YRu2CP (Cmcm)
functional: HSE03
D(E) averaged from about 0.2 eV below to about 0.2 eV above EF: 0.271 states/eV per atom

Pd4Cu3In2 (C2/m)
functional: HISS
D(E) averaged from about 0.2 eV below to about 0.2 eV above EF: 0.252 states/eV per atom

BaY2Ag3 (P4/mmm), (110) slab, film thickness 7.9 Å
functional: r2SCAN+rVV10
D(E) averaged from about 0.2 eV below to about 0.2 eV above EF: 1.024 states/eV per atom

Hf2RuSi2 (P4/mbm), (100) slab, film thickness 15.6 Å
functional: HSE12s
D(E) averaged from about 0.2 eV below to about 0.2 eV above EF: 0.394 states/eV per atom

ZrCo2As2 (P4/nmm), (100) slab, film thickness 7.9 Å
functional: r2SCAN
D(E) averaged from about 0.2 eV below to about 0.2 eV above EF: 0.519 states/eV per atom
electron spin polarization in an energy window around EF: -24.78 %
largest local magnetic moment (spin contribution): 1.169 Bohr magnetons

Co3Zn (P-6m2)
functional: LDA
D(E) averaged from about 0.2 eV below to about 0.2 eV above EF: 1.047 states/eV per atom
average vF: 2.467 10⁵ m/s
electron spin polarization in an energy window around EF: -45.53 %
largest local magnetic moment (spin contribution): 1.478 Bohr magnetons

Y3C2, film with its surfaces parallel to the (11-20) planes, t ≈ 7 Å, outermost Y atoms replaced with Lu
functional: rVV10
D(E) averaged from about 0.2 eV below to about 0.2 eV above EF: 0.470 states/eV per atom

Mg4La2PtPd (Amm2), (010) slab, film thickness 10.7 Å
functional: HISS
D(E) averaged from about 0.2 eV below to about 0.2 eV above EF: 0.610 states/eV per atom

terbium hexaboride (Pm-3m), (111) slab, film thickness 7.1 Å
functional: PBEsol
remark: doubtful
D(E) averaged from about 0.2 eV below to about 0.2 eV above EF: 0.963 states/eV per atom

Y5Bi4S (I4/m), (001) slab, film thickness 6.1 Å
functional: r2SCAN
remark: doubtful
D(E) averaged from about 0.2 eV below to about 0.2 eV above EF: 0.334 states/eV per atom

VAu3 (P4/nmm), (100) slab, film thickness 4.7 Å
functional: LDA
D(E) averaged from about 0.2 eV below to about 0.2 eV above EF: 0.262 states/eV per atom

V5Cr4Ni (P4/mmm), (110) slab, film thickness 4.1 Å
functional: HSE06
D(E) averaged from about 0.2 eV below to about 0.2 eV above EF: 0.797 states/eV per atom

TaMoTe4 (Pmn21), two-dimensional (2D) nanosheet, number of layers: 2
functional: rVV10
D(E) averaged from about 0.2 eV below to about 0.2 eV above EF: 0.453 states/eV per atom

IrRh4, film with its surfaces parallel to the (110) planes, t_film ≈ 8 Å, surface ∥ parent {210}_cubic, outermost Rh → Cu
functional: HSE12s
D(E) averaged from about 0.2 eV below to about 0.2 eV above EF: 0.765 states/eV per atom

Mg4IrCu2 (R-3m)
functional: r2SCAN+SOC
D(E) averaged from about 0.2 eV below to about 0.2 eV above EF: 0.427 states/eV per atom

RhCu4Al5 (P4/m)
functional: HISS
D(E) averaged from about 0.2 eV below to about 0.2 eV above EF: 0.189 states/eV per atom